Calculated properties

r²SCAN+rVV10 gives CO on the 2×1 reconstructed Si(100) surface terminated by one Cl per dimer atom (molecular adsorbate, areal density 0.85 nm⁻²) a shortest non-bonded adsorbate O to surface Cl distance of 3.41 Å and a largest-magnitude change in C-O bond length on adsorption (signed) of 0.000 Å.